| compound | space group | theory | result |
|---|---|---|---|
| tetragonal ordered YGa$_{2.5}$Al$_{0.5}$ | I4/mmm | DFT (r2SCAN) | Al 3p electron count per atom (filled states) 1.9; occupied Al 3p band centre relative to E$_{F}$ -3.38 eV |
| monoclinic CrH$_{2}$Cl$_{6}$ | C2/c | r²SCAN+U+rVV10 | Cr 3d electron count per atom (filled states) 4.5; occupied Cr 3d band centre relative to the VBM -2.90 eV; H 1s electron count per atom (filled states) 0.4; occupied H 1s band centre relative to the VBM -5.25 eV; Cl 3p electron count per atom (filled states) 5.3; occupied Cl 3p band centre relative to the VBM -2.12 eV |
| orthorhombic CH$_{7}$ClCuN$_{2}$O$_{6}$ | Pnma | r²SCAN+U+rVV10 | N 2p electron count per atom (filled states) 4.3; occupied N 2p band centre relative to the VBM -5.40 eV; H 1s electron count per atom (filled states) 0.5; occupied H 1s band centre relative to the VBM -6.46 eV; Cl 3p electron count per atom (filled states) 1.4; occupied Cl 3p band centre relative to the VBM -8.32 eV |
| hexagonal Th$_{6}$RuSn$_{2}$ | P$\bar{6}$2m | DFT (r2SCAN) | Th 6d electron count per atom (filled states) 2.9; occupied Th 6d band centre relative to E$_{F}$ -1.70 eV; Th 5f electron count per atom (filled states) 0.4; occupied Th 5f band centre relative to E$_{F}$ -1.21 eV; Ru 4d electron count per atom (filled states) 7.2; occupied Ru 4d band centre relative to E$_{F}$ -2.44 eV |
| LiAc3B2O8 | P-3m1 | DFT (r2SCAN) | O 2p electron count per atom (filled states) 4.8; occupied O 2p band centre relative to the VBM -2.11 eV |
| tetragonal CuRuO$_{4}$ | I4$_{1}$/a | r²SCAN+U+rVV10 | Cu 3d electron count per atom (filled states) 9.5; occupied Cu 3d band centre relative to E$_{F}$ -2.41 eV; Ru 4d electron count per atom (filled states) 5.4; occupied Ru 4d band centre relative to E$_{F}$ -6.35 eV; O 2p electron count per atom (filled states) 4.7; occupied O 2p band centre relative to E$_{F}$ -4.80 eV |
| monoclinic Ti$_{3}$Zn$_{4}$Al$_{2}$ | C2/m | DFT (r2SCAN) | Ti 3d electron count per atom (filled states) 3.1; occupied Ti 3d band centre relative to E$_{F}$ -1.41 eV; Zn 3d electron count per atom (filled states) 9.9; occupied Zn 3d band centre relative to E$_{F}$ -7.51 eV; Al 3p electron count per atom (filled states) 3.1; occupied Al 3p band centre relative to E$_{F}$ -3.03 eV |
| rhombohedral KYGa$_{2}$I$_{6}$ | R3 | r²SCAN+rVV10 | I 5p electron count per atom (filled states) 5.3; occupied I 5p band centre relative to the VBM -2.51 eV |
| monoclinic Cs$_{3}$AcPu$_{2}$S$_{6}$ | C2/m | r²SCAN+rVV10 | Pu 5f electron count per atom (filled states) 5.3; occupied Pu 5f band centre relative to the VBM -0.62 eV; S 3p electron count per atom (filled states) 4.8; occupied S 3p band centre relative to the VBM -2.56 eV |
| trigonal MnSnF$_{6}$ | P312 | r²SCAN+U | Mn 3d electron count per atom (filled states) 5.1; occupied Mn 3d band centre relative to the VBM -1.40 eV; Sn 5s electron count per atom (filled states) 0.5; occupied Sn 5s band centre relative to the VBM -7.98 eV; Sn 5p electron count per atom (filled states) 0.6; occupied Sn 5p band centre relative to the VBM -5.58 eV |
| trigonal SrNbV$_{2}$O$_{8}$ | P$\bar{3}$m1 | r²SCAN+U | Nb 4d electron count per atom (filled states) 2.6; occupied Nb 4d band centre relative to E$_{F}$ -6.39 eV; V 3d electron count per atom (filled states) 3.0; occupied V 3d band centre relative to E$_{F}$ -5.82 eV; O 2p electron count per atom (filled states) 4.9; occupied O 2p band centre relative to E$_{F}$ -5.20 eV |
| BaPd2Sb2 | I4/mmm | r²SCAN+rVV10 | Ba 5p electron count per atom (filled states) 6.0; occupied Ba 5p band centre relative to E$_{F}$ -13.49 eV; Pd 4d electron count per atom (filled states) 9.4; occupied Pd 4d band centre relative to E$_{F}$ -3.11 eV; Sb 5s electron count per atom (filled states) 1.7; occupied Sb 5s band centre relative to E$_{F}$ -9.70 eV |
| tetragonal LiAcPt$_{2}$In | I$\bar{4}$m2 | DFT (r2SCAN) | Ac 6d electron count per atom (filled states) 2.1; occupied Ac 6d band centre relative to E$_{F}$ -3.16 eV; Ac 5f electron count per atom (filled states) 0.5; occupied Ac 5f band centre relative to E$_{F}$ -2.87 eV; Pt 5d electron count per atom (filled states) 9.1; occupied Pt 5d band centre relative to E$_{F}$ -3.16 eV |
| hexagonal AgBiCdF$_{6}$ | P$\bar{6}$ | DFT (r2SCAN) | Cd 4d electron count per atom (filled states) 10; occupied Cd 4d band centre relative to the VBM -6.38 eV; F 2p electron count per atom (filled states) 5.7; occupied F 2p band centre relative to the VBM -3.46 eV |
| orthorhombic Cs$_{2}$MnVSe$_{4}$ | Fddd | r²SCAN+rVV10 | Cs 5p electron count per atom (filled states) 6.0; occupied Cs 5p band centre relative to the VBM -8.65 eV; Mn 3d electron count per atom (filled states) 5.4; occupied Mn 3d band centre relative to the VBM -2.92 eV; V 3d electron count per atom (filled states) 3.8; occupied V 3d band centre relative to the VBM -2.38 eV |
| hexagonal Hf$_{5}$PdSn$_{3}$ | P6$_{3}$/mcm | DFT (r2SCAN) | Sn 5p electron count per atom (filled states) 3.0; occupied Sn 5p band centre relative to E$_{F}$ -3.00 eV |
| cubic TaWMoCr | F$\bar{4}$3m | DFT (r2SCAN) | Ta 5d electron count per atom (filled states) 3.9; occupied Ta 5d band centre relative to E$_{F}$ -2.43 eV; W 5d electron count per atom (filled states) 4.8; occupied W 5d band centre relative to E$_{F}$ -2.63 eV; Mo 4d electron count per atom (filled states) 5.3; occupied Mo 4d band centre relative to E$_{F}$ -2.59 eV |
| tetragonal La$_{2}$FeRh$_{3}$As$_{4}$ | P$\bar{4}$m2 | DFT (r2SCAN) | La 5d electron count per atom (filled states) 2.2; occupied La 5d band centre relative to E$_{F}$ -2.82 eV; La 4f electron count per atom (filled states) 0.2; occupied La 4f band centre relative to E$_{F}$ -1.88 eV; Fe 3d electron count per atom (filled states) 6.7; occupied Fe 3d band centre relative to E$_{F}$ -2.87 eV |
| rhombohedral MgZr$_{6}$O$_{12}$ | R$\bar{3}$ | DFT (r2SCAN) | Zr 4d electron count per atom (filled states) 1.9; occupied Zr 4d band centre relative to E$_{F}$ -6.69 eV; O 2p electron count per atom (filled states) 5.0; occupied O 2p band centre relative to E$_{F}$ -6.46 eV |
| Ba3Si2N2 | P21/m | r²SCAN+rVV10 | Ba 5p electron count per atom (filled states) 6.0; occupied Ba 5p band centre relative to E$_{F}$ -13.43 eV; Si 3p electron count per atom (filled states) 2.7; occupied Si 3p band centre relative to E$_{F}$ -2.46 eV; N 2p electron count per atom (filled states) 4.5; occupied N 2p band centre relative to E$_{F}$ -2.88 eV |
| triclinic C$_{18}$H$_{20}$O | P$\bar{1}$ | r²SCAN+rVV10 | C 2p electron count per atom (filled states) 2.9; occupied C 2p band centre relative to the VBM -4.79 eV; H 1s electron count per atom (filled states) 0.7; occupied H 1s band centre relative to the VBM -5.46 eV; O 2p electron count per atom (filled states) 4.2; occupied O 2p band centre relative to the VBM -4.72 eV |
| monoclinic Na$_{2}$(OH)Cl | P2$_{1}$/m | DFT (r2SCAN) | O 2p electron count per atom (filled states) 5.2; occupied O 2p band centre relative to the VBM -1.27 eV; H 1s electron count per atom (filled states) 0.3; occupied H 1s band centre relative to the VBM -4.23 eV; Cl 3p electron count per atom (filled states) 5.7; occupied Cl 3p band centre relative to the VBM -1.60 eV |
| Ba2Ag4InGa3 | P-4m2 | DFT (r2SCAN) | In 5p electron count per atom (filled states) 2.4; occupied In 5p band centre relative to E$_{F}$ -2.33 eV; Ga 4s electron count per atom (filled states) 1.5; occupied Ga 4s band centre relative to E$_{F}$ -6.03 eV; Ga 4p electron count per atom (filled states) 2.6; occupied Ga 4p band centre relative to E$_{F}$ -2.15 eV |
| orthorhombic LaTi$_{4}$N$_{6}$ | Cmcm | DFT (r2SCAN) | La 5d electron count per atom (filled states) 1.4; occupied La 5d band centre relative to E$_{F}$ -4.10 eV; La 4f electron count per atom (filled states) 0.3; occupied La 4f band centre relative to E$_{F}$ -3.11 eV; Ti 3d electron count per atom (filled states) 2.2; occupied Ti 3d band centre relative to E$_{F}$ -4.24 eV |